Computed values

r2SCAN gives Li2Au4In3 (space group C2/m) a density of 11.44 g/cm³, an energy above competing phases of 72 meV/atom, a cohesive energy of 3.04 eV/atom and a states at Fermi level of 0.29 per eV per atom.
r2SCAN predicts that HfAl₂ (space group Fd3̄m) has a density of 7.52 g/cm³, an energy above competing phases of -47 meV/atom, a cohesive energy of 5.02 eV/atom and a states at Fermi level of 0.23 per eV per atom. Measurements on HfAl2 (P63/mmc) find a density of 7.532 g/cm³ (X-ray).
r2SCAN predicts that TiVMo₂ (space group Fm3̄m) has a density of 8.09 g/cm³, an energy above competing phases of 69 meV/atom, a cohesive energy of 5.21 eV/atom and a states at Fermi level of 1.22 per eV per atom.
r2SCAN gives La₃SbO₃ (space group C2/m) a density of 6.26 g/cm³, an energy above competing phases of -12 meV/atom and a cohesive energy of 6.35 eV/atom.
r2SCAN predicts that rock salt ZnO (space group Fm3̄m) has a density of 6.96 g/cm³ and a cohesive energy of 3.69 eV/atom. When it is measured, the density is 6.91 g/cm³ (rock salt). When ZnO (P63mc) is measured, the cohesive energy is 728.18 kJ/mol (atomisation enthalpy at 298 K).
r2SCAN predicts that Zn₄BeS₅ (space group I4̄m2) has a density of 3.87 g/cm³, an energy above competing phases of 21 meV/atom and a cohesive energy of 3.44 eV/atom.
r2SCAN gives BaSr₄O₅ (space group I4/m) a density of 5.24 g/cm³, an energy above competing phases of 20 meV/atom and a cohesive energy of 5.25 eV/atom.
r²SCAN+rVV10 predicts that SrCa₃Hf₄O₁₂ (space group Pm) has a density of 7.20 g/cm³, an energy above competing phases of 8 meV/atom and a cohesive energy of 7.18 eV/atom.
r2SCAN gives In₂BiAs (space group I4̄2d) a density of 6.43 g/cm³, an energy above competing phases of 22 meV/atom, a cohesive energy of 2.70 eV/atom and a states at Fermi level of 0.00 per eV per atom.
r²SCANh predicts that Ti₇VO₁₆ (space group Immm) has a density of 4.34 g/cm³ and an energy above competing phases of 19 meV/atom.
r²SCAN+rVV10 gives LaMn₂GeN (space group Cmcm) a density of 6.78 g/cm³, an energy above competing phases of -102 meV/atom and a cohesive energy of 4.92 eV/atom.
r2SCAN predicts that TiTa5C3 (space group C2/m) has a density of 13.18 g/cm³, an energy above competing phases of 115 meV/atom, a cohesive energy of 8.07 eV/atom and a states at Fermi level of 0.42 per eV per atom.
r²SCAN+U+rVV10 predicts that Hg₂NiTeO₆ (space group R3̄) has a density of 9.66 g/cm³ and an energy above competing phases of 15 meV/atom.
r2SCAN gives K₃SnO₃(NH₂) (space group P1̄) a density of 3.09 g/cm³, an energy above competing phases of 44 meV/atom and a cohesive energy of 3.60 eV/atom.
r²SCAN+rVV10 gives In₂SnTe (space group R3m) a density of 5.48 g/cm³, an energy above competing phases of 62 meV/atom, a cohesive energy of 2.97 eV/atom and a states at Fermi level of 0.12 per eV per atom.
r2SCAN gives KNaMg₂Si₄O₁₀F₂ (space group C2) a density of 2.90 g/cm³, an energy above competing phases of -30 meV/atom and a cohesive energy of 5.79 eV/atom.